We ran scalar-relativistic MP2 on an isolated pair of neutral Ru and Os atoms (lowest electronic state found, relative to the separate atoms) (remark: not checked against measurements; less sure, as one determinant describes the pair poorly) and found that its interaction energy at a separation of 0.4 Å is 7588.4 eV.

We ran optB88-vdW//rev-vdW-DF2 on β1-Ni3Si (remark: not checked against measurements) and found that its formation free energy at 200 °C including harmonic vibrational contributions is -0.392 eV atom⁻¹, its formation free energy at 300 °C including harmonic vibrational contributions is -0.394 eV atom⁻¹ and its formation free energy at 400 °C including harmonic vibrational contributions is -0.395 eV atom⁻¹.

We ran PBEsol on w-GaN:Sc with Sc at 41.7% of cation sites ((0001) film at -2% biaxial strain, one quasi-random Ga28Sc20N48 cell, single domain) (remark: the same calculation in r2SCAN+rVV10 missed its lab check) and found that its piezoelectric strain coefficient d33,f of a clamped thin film, normal to the film plane is 4.88 pm/V.

When an ordered monolayer of the thiol C12H23F3S (R-SH → RS* + ½ H2, R = 12,12,12-trifluorododecyl) on clean Mo(110) (3.58 molecules per nm², 1 per cell) is calculated with rev-vdW-DF2 (remark: this kind of calculation missed its lab check; such tilts were far too large), the angle between the chain axis and the surface normal is 49 degrees.

When cleavage of hydrogen from surface-bound CNH2, with CNH and H both staying adsorbed, on Al3Ta(110) terminated by aluminum is calculated with rev-vdW-DF2 (remark: not checked against measurements), the reaction energy for separately adsorbed reactants and products is 0.33 eV.

We ran transition-state theory on HSE06-D3(BJ)//r2SCAN+rVV10 on the reaction Mo(NtBu)2(NMe2)2 → MoC12H30N4* (in which the surface's N-Si bond parts; Mo(NtBu)2(NMe2)2 = bis(tert-butylimido)bis(dimethylamido)molybdenum) on a-Si3N4 surface bearing 4.3 NH2 groups and 4.3 NH groups per nm² (2.33 nm² cell, gas at 10 Pa) (remark: r2SCAN+rVV10 missed its lab check on sticking probabilities; its edge-sharing tetrahedra may be unusually reactive; one patch of a glass that a learned potential made; other bonds change too; the slab has a lower form; with estimated vibrations) and found that its log10 of the site-normalised net rate (s⁻¹) at 150 °C, parallel reactions not considered is -7.3, its log10 of the site-normalised net rate (s⁻¹) at 250 °C, parallel reactions not considered is -6.9, its log10 of the site-normalised net rate (s⁻¹) at 350 °C, parallel reactions not considered is -6.6 and its log10 of the site-normalised net rate (s⁻¹) at 450 °C, parallel reactions not considered is -6.4.

We ran r2SCAN on an O atom (neighbours Ga at 1.84 Å (which has 4 O), Ga at 1.85 Å (4 O), Ga at 2.09 Å (4 O); 2.84 Å from the defect) at an O vacancy holding one H (charge 0; as H on metal; the missing O was bonded to 3 Ga; nearest metals Ga at 1.8 Å, Ga at 1.8 Å, Ga at 2.5 Å, Ga at 3.1 Å and Ga at 3.4 Å) in amorphous Ga2O3 (remark: not checked against measurements; a learned potential made the glass; this form is never the stable one in HSE06) and found that its contact hyperfine parameter for O-17 is -93.0 MHz, its ¹⁷O HFC tensor principal value of least magnitude is -82.0 MHz, its intermediate-magnitude ¹⁷O A-tensor principal component is -83.0 MHz and its ¹⁷O hyperfine principal value (largest in magnitude) is -115 MHz.

When gaseous SiCl2Br (name: bromodichlorosilyl radical) is calculated with PBE0-D3(BJ)//ωB97X-D3(BJ) (remark: not checked against measurements), the vertical ionization potential is 9.02 eV, the electron affinity (vertical) is 1.90 eV, the adiabatic electron affinity (EA_a) is 2.87 eV and the anion VDE is 3.65 eV.

When Cu_Pt in PtSi(011) (Si-terminated, site depth 1.0 Å) (axes b < a < c) is calculated with BEEF-vdW on rescaled rev-vdW-DF2 geometries (remark: the same calculation in rev-vdW-DF2 missed its lab check on pure metals), the E_f(Cu_Pt) with respect to solid Cu and Pt is 1.43 eV and the energy of segregation from the corresponding site 4.0 Å deep to this site (negative if favorable) is 0.02 eV.

We ran r2SCAN on an interstitial manganese atom in GaInZnO4 [R3m, no. 160] (remark: the guest may have taken a host atom's site; this charge state isn't settled) and found that its nearest-neighbor Mn-O distance (charge state +5) is 1.70 Å.

We ran PBEsol on adsorbed Zn cluster of size n = 3 on Ru(0001) (lowest form found, unreacted with the surface) (remark: the same calculation in r2SCAN+rVV10 missed its lab check) and found that its energy released per atom when isolated adatoms aggregate into the cluster (positive if exothermic) is 0.06 eV, its energy cost of splitting off one atom as an isolated adatom is 0.16 eV, its energy per atom relative to the bulk metal is -0.45 eV and its mean adsorption energy per atom relative to free atoms (positive = exothermic) is 2.03 eV.

We ran RPBE//r2SCAN+rVV10 on the etch reaction LaF3(s) + HI(g) → LaF2I(g) + HF(g) of bulk LaF3 [P-3c1] (remark: only r2SCAN+rVV10 has a lab check's verdict) and found that its overall reaction energy per atom removed is 2.44 eV.

When Sr on Hf's site next to interstitial H in monoclinic HfO2 [P21/c] (net spin 1 μB at charge -2 and 0 μB at charge -3) is calculated with HISS + one-dimensional multiphonon theory with HSE06 coupling (remark: one charge is never the lowest (negative U); the pair isn't bound at some charges; one vibration describes it poorly; depends on where the coupling is taken; such values missed their lab check badly, and real capture can be far faster), the electron trapping cross-section at 300 K, direct multiphonon mechanism, trap charge -2 before capture is 1.6e-19 cm².

We ran optB88-vdW//r2SCAN+rVV10 on the reaction [C4H12NSi]H* + Ru(EtCp)2 → [C4H12NSi]Ru(EtCp)* + EtCpH (Ru(EtCp)2 = bis(ethylcyclopentadienyl)ruthenium) at a full inhibitor layer of bis(dimethylamino)dimethylsilane (bound by SiMe2(NMe2)2 + 2 H* → SiC4H13N* + C2H7N; 2.0 per nm²), less one molecule per cell, on native oxide of tungsten, modeled as amorphous WO3 with 4.1 OH per nm² (1.46 nm² cell) (remark: not checked against measurements; one patch of a glass that a learned potential made) and found that its apparent activation energy relative to the separated reactants is 2.10 eV, its surface reaction barrier starting from the adsorbed state is 3.50 eV and its reaction energy from the separated reactants to the adsorbed products is 1.13 eV.

When the gas-phase dissociation Mo(vinyl)F5⁻ → MoF5⁻ + C2H3 is calculated with ωB97M-V//ωB97X-D3(BJ) (remark: not checked against measurements), the dissociation energy at 0 K is 1.75 eV.

When the reaction Si-O + HCl → Si-Cl + H-O of one molecule with one Si-O bond in p-OSG (SiCOH) with 2 CH3 per 3 Si (cell composition Si27C18O45H54) (at one 1.63 Å bond picked for a low transition state, with the attacked Si bonded to 3 O and 1 C, and the leaving O to 2 Si at an angle of 144° to the bond) is calculated with rev-vdW-DF2 on r2SCAN+rVV10 geometries (remark: barely checked against measurements; the glass is a bond-switching model; probably about 0.2 eV too low, to judge by coupled cluster on molecules), the barrier height ΔE‡ relative to the infinitely separated molecule and glass is 0.86 eV and the barrier height from the molecule's lowest-energy configuration adjacent to the bond is 1.17 eV.

We ran r2SCAN+rVV10 on the AlN (0001) face bearing NH3 on one in four first-layer Al atoms and NH2 on all the others, once it has adsorbed 4.0 HF/nm² (1.00 nm² cell) (remark: the polar slab has an unscreened field) and found that its mean net atomic charge (Bader) before modification, surface Al that gains 1 added F neighbors is 2.50 e, its mean net atomic charge (Bader) after modification, surface Al with 1 added F neighbours is 2.53 e, its avg. Al-N back bond length, surface before modification, intact bonds, surface Al with 1 added F is 1.891 Å and its mean bond distance from surface Al carrying 1 added F to its back-bonded N neighbours, intact bonds, after modification is 1.881 Å.

When an O atom (bonded to C, and to Al of the surface) of intact adsorbed COS on pristine NiAl(110) (coverage 1.08 per nm²) is calculated with RPBE ΔSCF on r2SCAN+rVV10 geometries (remark: its lab check passed, but had no case like this; at best metastable, as a reacted form is lower), the O 1s BE (vs. EF, one-point calibration to experiment) is 530.78 eV.

When adsorbed SiH2I2 on clean TiN(100) (coverage 0.86 per nm², intact) is calculated with r2SCAN+rVV10 (remark: partly dissociated, with a bond stretched by over 18%), the length of the shortest adsorbate-to-surface I-Ti bond is 2.85 Å, the length of the shortest adsorbate-to-surface Si-Ti bond is 2.66 Å, the maximum change in I–Si bond length upon adsorption is 0.481 Å and the maximum change in Si–H bond length upon adsorption is 0.017 Å.

We ran ωB97M-V//ωB97X-D3(BJ) on the process SI(g) + e⁻ → S(g) + I⁺(g) + 2e⁻ (remark: not checked against measurements) and found that its reaction threshold energy from thermochemistry at 0 K is 12.48 eV.

When substitutional oxygen on the arsenic site in ZB GaAs (neutral, 1 unpaired electron, O relaxed off the site, 1e20 defects/cm³) is calculated with HSE06 (partly with r2SCAN force constants) + T-matrix and Boltzmann transport (remark: the same calculation in r2SCAN missed its lab check; leaves out scattering by the defect's spin or reorientation), the phonon thermal conductivity at 300 K with mean free paths limited to 20 nm by boundary scattering is 5.43 W/mK, the phonon thermal conductivity at 300 K with mean free paths limited to 100 nm by boundary scattering is 9.78 W/mK and the phonon thermal conductivity at 300 K with mean free paths limited to 1000 nm by boundary scattering is 15.4 W/mK.

We ran transition-state theory on rev-vdW-DF2//r2SCAN+rVV10 on the reaction SiHCl3(g) → SiHCl2* + Cl* (dissociative adsorption; the two halves go to the two atoms of one dimer) at whichever two nearby dimer atoms give the lowest path (bare Ge and bare Ge) on clean Si(001)-(2×1) capped with a single atomic layer of Ge (2.36 nm² cell) (remark: r2SCAN+rVV10 missed its lab check on barriers) and found that its log10 of the reaction rate per free site in s⁻¹ from the gas at 1 Torr and 400 °C is 0.3, its log10 of the reaction rate per free site in s⁻¹ from the gas at 1 Torr and 600 °C is 0.5, its log10 of the reaction rate per free site in s⁻¹ from the gas at 1 Torr and 800 °C is 0.7, its log10 of the reaction rate per free site in s⁻¹ from the gas at 1 Torr and 1000 °C is 0.8, its log10 k_ads→TS (k in s⁻¹) at 400 °C is 8.8 and its log10 k_ads→TS (k in s⁻¹) at 600 °C is 9.5.

When Na (single atom) / free-standing pristine 1L 1T-HfS2 is calculated with HSE06+rVV10 on r2SCAN+rVV10 geometries (remark: the same calculation in r2SCAN+rVV10 missed its lab check; may not be converged), the energy of the transition state for crossing the sheet, with the free atom as zero is 3.07 eV.

When a Zn atom (neighbours O at 1.91, 1.93, 1.99 and 2.00 Å; nearest metal Zn at 2.74 Å; 4.83 Å from the defect) at an O vacancy (charge +1; the missing O was bonded to 2 Ga and 1 Zn; nearest metals Ga at 1.6 Å, Ga at 1.9 Å, Zn at 2.1 Å, Zn at 3.8 Å and Ga at 3.8 Å) in amorphous mixed oxide of indium, gallium and zinc in the atomic proportions 1:3:2 is calculated with r2SCAN (remark: not checked against measurements; a learned potential made the glass; the isotropic part lacks core polarization; this form is never the stable one in HSE06), the isotropic value of the ⁶⁷Zn hyperfine A tensor is 13.1 MHz, the principal value of A(⁶⁷Zn) with the smallest magnitude is 12.4 MHz, the ⁶⁷Zn HFC tensor principal value of intermediate magnitude is 12.7 MHz and the largest-magnitude principal component of the zinc-67 hyperfine interaction is 14.2 MHz.

We ran ωB97M-V//ωB97X-D3(BJ) on the gas-phase dissociative ionization e⁻ + GaFCl → GaF⁺ + Cl + 2 e⁻ (remark: not checked against measurements) and found that its reaction threshold energy from thermochemistry at 0 K is 12.42 eV.

When anatase-type TiO2 with Hf occupying 1 of the Ti sites in 8 formula units ((101) film at -2% biaxial strain, space group Cm) is calculated with HSE06 on r2SCAN+rVV10 geometries (remark: not checked against measurements), the calculated band gap is 3.77 eV.

When the reaction O-[C3H9Si]* + AlMe3 → O-AlMe2* + [C3H9Si]Me (AlMe3 = trimethylaluminium) at a full inhibitor layer of (dimethylamino)trimethylsilane (bound by SiMe3(NMe2) + H* → SiC3H9* + C2H7N; 2.8 per nm²) on amorphous SiO2 with 4.1 OH per 100 Å² of surface (1.45 nm² cell, gas at 10 Pa) is calculated with transition-state theory on HSE06-D3(BJ)//r2SCAN+rVV10 (remark: not checked against measurements; one patch of a glass that a learned potential made; the slab has a lower form; with estimated vibrations), the log10 of the site-normalised net rate (s⁻¹) at 150 °C, parallel reactions not considered is -18.6, the log10 of the site-normalised net rate (s⁻¹) at 250 °C, parallel reactions not considered is -15.7 and the log10 of the site-normalised net rate (s⁻¹) at 350 °C, parallel reactions not considered is -13.7.

When the gas-phase dissociative ionization e⁻ + C5F12 → CF3CF2CF2CF2CF2⁺ + F + 2 e⁻ (parent molecule: perfluoropentane) is calculated with r2SCAN-D4//ωB97X-D3(BJ), the reaction threshold energy from thermochemistry at 0 K is 13.99 eV.

We ran ωB97X-D3(BJ) on gaseous WCl4⁻ (quartet, anion of: tungsten tetrachloride) and found that its Hirshfeld charge on W is 0.25 e, its partial charge per Cl atom (Hirshfeld) is -0.31 e, its Hirshfeld spin population ρ_spin(W) is 2.44 and its Hirshfeld spin on each Cl is 0.14.

We ran HISS on O vacancy in the vicinity of the a-InGa3Zn2O8/a-HfO2 interface (2.0 Å into the amorphous HfO2 from interface 1, at a site bonded to 3 Hf + 1 Zn, Fermi level at the VBM of amorphous InGa3Zn2O8, against O2 molecules) (remark: one site in one model; not checked against measurements) and found that its E_f (q = 0) is 6.18 eV.

When a singly coordinated O bonded to one Si near the a-SiO2/monolayer MoS2 interface (1.5 Å into the amorphous SiO2 from interface 1) is calculated with TASK (remark: one site in one model; shallow levels aren't counted; a metastable neutral radical may be missing), the stable charge state q for all Fermi levels in the gap of the MoS2 monolayer is -1 e.

When [Ag(CN)3]²⁻ dissolved in water (trigonal planar, singlet, ligand bound by 3 C; ligand, in any protonation state: cyanide) is calculated with ωB97M-V/SMD//B3LYP-D4 with 12 explicit outer waters, the total IAO charge of the explicit outer hydration shell is -0.35 e.